DFT results

| Compound | Space group | System | Theory | Remark | Result |
|---|---|---|---|---|---|
| Ba2Ag4Bi3Sb | P-4m2 | neutral Ba vacancy, 30-atom cell | GGA-PBEsol | - | average DOS within approximately ±0.4 eV of the Fermi level 0.400 states/eV per atom |
| ordered In0.25Al0.75P(010) surface | Cm | 9.8 Å thick | HISS | doubtful: it includes the strain energy of another functional's geometry | γ_surf 0.88 J/m2 |